Formula, Theory, Remark, n-SBH [eV], p-SBH [eV]
I4mm BaSrTi2O6(100) [perovskite (110)] contacted by I4/mmm MoSi2(001), r2SCAN+rVV10 with HSE06 band edges, this method failed a lab check: a barrier's change between two metals on one substrate, 0.08, 3.23